| Compound | Space group | Case | Method | Calculated electronic band gap [eV] |
|---|---|---|---|---|
| Ga2Al2SiO8 | C2/m, monoclinic | -1.6% equibiaxial strain in (001) | PBEsol | 3.25 |